{"formula": "LaPbSbO₆", "sg": "P312", "xc": "BLYP", "electron effective mass [m₀]": 0.51}
{"formula": "BaGaBi", "sg": "P3m1", "xc": "DFT (r2SCAN)", "electron effective mass [m₀]": 0.28}
{"formula": "ordered Mo₀.₅W₀.₅O₃", "sg": "P4/n", "xc": "DFT (PBEsol)", "remark": "doubtful", "electron effective mass [m₀]": 0.25}
{"formula": "Mg₃Zn₃S₂Se₂Te₂", "sg": "C2", "xc": "WC", "electron effective mass [m₀]": 0.15}
{"formula": "LiHf₂N₃", "sg": "P3̄m1", "xc": "mBEEF", "electron effective mass [m₀]": 0.65}
{"formula": "LiSrBi", "sg": "P6₃/mmc", "xc": "SOGGA11", "electron effective mass [m₀]": 0.13}
{"formula": "ZnSiSb₂", "sg": "Pna2₁", "xc": "DFT (PBEsol)", "remark": "doubtful", "electron effective mass [m₀]": 0.13}
{"formula": "ordered ZnSe₀.₂₅Te₀.₇₅", "sg": "I4̄2m", "xc": "DFT (r2SCAN)", "electron effective mass [m₀]": 0.12}
{"formula": "CdTiBr₆", "sg": "R3̄", "xc": "DFT (PBEsol)", "electron effective mass [m₀]": 1.22}
{"formula": "TaGaSCl₄", "sg": "C2", "xc": "r2SCAN+rVV10", "electron effective mass [m₀]": 1.80}
{"formula": "CsLaO₂", "sg": "R3̄m", "xc": "DFT (PBEsol)", "electron effective mass [m₀]": 0.52}
{"formula": "NiPtGeO6", "sg": "Cm", "xc": "rVV10", "electron effective mass [m₀]": 1.70}
{"formula": "ZnSiN₂", "sg": "R3̄m", "case": "uniaxial ε_[0001] = +2.4%, ε⊥ = 0", "xc": "PBEsol+D3(BJ)", "electron effective mass [m₀]": 0.45}
{"formula": "ordered Cd₀.₂₅Mg₀.₇₅S₀.₇₅Se₀.₂₅", "sg": "R3m", "xc": "SOGGA", "electron effective mass [m₀]": 0.21}
{"formula": "HgScOSe", "sg": "C2/m", "xc": "WC", "electron effective mass [m₀]": 0.76}
{"formula": "Sc₂AlF₉", "sg": "P3̄m1", "xc": "DFT (PBEsol)", "remark": "doubtful", "electron effective mass [m₀]": 3.26}
{"formula": "Ba₂CuO₂F", "sg": "R3̄m", "xc": "DFT (r2SCAN)", "electron effective mass [m₀]": 1.19}
{"formula": "SrYAgSeTe2", "sg": "Cmcm", "xc": "DFT (r2SCAN)", "electron effective mass [m₀]": 0.54}
{"formula": "Sr3CaN2Br2", "sg": "R-3m", "xc": "DFT (PBEsol)", "electron effective mass [m₀]": 0.44}
{"formula": "ordered In₀.₅Al₀.₅Se", "sg": "P1̄", "xc": "DFT (r2SCAN)", "electron effective mass [m₀]": 0.35}
{"formula": "Pb₂CdI₆", "sg": "P3̄1m", "xc": "rVV10", "electron effective mass [m₀]": 0.41}
{"formula": "Mg₅HgS₂Se₂Te₂", "sg": "P1", "xc": "DFT (PBEsol)", "electron effective mass [m₀]": 0.18}
{"formula": "SrCdSn₂O₆", "sg": "R3", "xc": "vdW-DF2", "electron effective mass [m₀]": 0.22}
{"formula": "HfTi₂SiC₄", "sg": "P3m1", "xc": "optB88-vdW", "electron effective mass [m₀]": 0.64}